Simulation summary

Calculations on a Ga–Cl defect pair (Ga_Zr–Cl_O) in monoclinic ZrO2 in P2_1/c (charge 0, on the O site with 3 Zr at 2.05 to 2.16 Å, atom: Cl with 1 Ga at 2.31 Å, 2 Zr at 2.49 to 2.53 Å and 7 O at 2.70 to 2.97 Å, part of the defect) with r2SCAN ΔSCF (remark: such values missed their lab check, which had only other elements) yield a Cl 2p core-level binding energy shift relative to substitutional Cl on the O site in charge state +1 of -0.36 eV, an initial-state contribution to the Cl 2p core-level shift relative to substitutional Cl on the O site in charge state +1 of -0.34 eV and a final-state contribution to the Cl 2p core-level shift relative to Cl on the O site in charge state +1 of -0.02 eV.
Calculations on a Na–Cl defect pair (Na_Cu–Cl_O) in cuprite (Cu2O) (charge +1, atom: Cl with 3 Cu at 2.11 to 2.18 Å and 1 Na at 2.51 Å, part of the defect) with PBEsol ΔSCF on r2SCAN geometries (remark: such values missed their lab check, which had only other elements) yield a Cl 2p core-level binding energy shift relative to substitutional Cl on the O site in charge state +1 of -0.66 eV.
With HSE06 ΔSCF on r2SCAN geometries, we obtain for a Cl–As defect pair (Cl_C–As_Si) in 4H-SiC (4H polytype, charge 0, on the Si site with 4 C at 1.89 to 1.90 Å and the C site with 4 Si at 1.88 to 1.90 Å, atom: Cl with 3 Si at 2.18 to 2.60 Å and 1 As at 2.76 Å, part of the defect) (remark: such values missed their lab check, which had only other elements) a Cl 2p core-level binding energy shift relative to substitutional Cl on the C site in charge state +3 of -2.21 eV.